Calculated properties

With vdW-DF3-opt2, we obtain for C$_6$H$_2$B$_2$Cl$_2$Te$_4$ (P$\bar{1}$) (2 GPa) a calculated direct band gap of 2.038 eV. Calculations on Sc3Sn3Si2 (P-62m) with r²SCAN yield an a of 7.089 Å, a c-axis lattice parameter of 3.880 Å, a volumetric mass density of 5.380 g/cm³, an average nearest-neighbor distance ⟨d$_{NN}$⟩ of 2.777 Å, a shortest Sc nearest-neighbour distance of 2.912 Å and a longest Sc bond length in the first coordination shell of 3.149 Å. Calculations on calcium indium oxide (Ca$_6$In$_2$O) (Fm$\bar{3}$m) (biaxially strained by +2% in the (110) plane, cell otherwise fixed) with HSE03 yield a calculated E$_g$ of 0.0 eV. With PBEsol, we obtain for intermetallic VRhPtPd (P4mm) an electronic DOS in a window of about ±0.4 eV centered on the Fermi energy of 0.978 states/eV per atom. With PBEsol, we obtain for intermetallic Y$_2$PdMn$_3$Ga$_4$ (P$\bar{4}$m2) an elastic stiffness constant C$_{13}$ of 88.09 GPa, an elastic stiffness constant C$_{33}$ of 137.8 GPa, an elastic stiffness constant C$_{44}$ of 46.05 GPa, a maximum site-projected spin moment of 3.255 μB, a VRH Poisson's ratio of 0.349 and a v$_L$ (polycrystal) of 4.471 km s⁻¹. With LDA, we obtain for AlBNP (C2/m) (at 10 GPa) a CBM effective mass of 0.40 m0. Calculations on iron zinc silicide (Fe$_6$ZnSi) (P$\bar{6}$m2) with WC (remark: doubtful: it includes the strain energy of another functional's geometry) yield a heat of formation of -0.1 eV/atom. Calculations on HfTiF6 (Fm-3m) with PBEsol+SOC yield a magnetic moment of 0.2 μB/atom. With MACE-MPA-0 (machine-learned potential), we obtain for In2Si2O7 (C2/m) (-4.5% biaxial strain in the (010) plane) an energy relative to the unstrained structure of 37.59 meV atom⁻¹ and an average of the two in-plane principal stresses (tension taken as positive) of -10.86 GPa. With PET-MAD-S 1.6 (machine-learned potential), we obtain for Nb$_2$SiC (P6$_3$/mmc) a heat of formation of -0.6 eV/atom. Calculations on V6MnCo (Cmmm) (+1.5% biaxial strain in the (010) plane) with r²SCAN yield an a of 5.893 Å, a cell length b of 17.25 Å, a c-axis lattice parameter of 5.893 Å, a volumetric mass density of 6.977 g/cm³, an average nearest-neighbor distance ⟨d$_{NN}$⟩ of 2.520 Å and a shortest Co nearest-neighbour distance of 2.537 Å. Calculations on Ga$_2$YB$_2$N$_5$ (R3m) with PET-MAD-S 1.6 (machine-learned potential) (remark: without LO-TO splitting) yield a maximum zone-center phonon frequency (no LO-TO splitting) of 1179 cm⁻¹.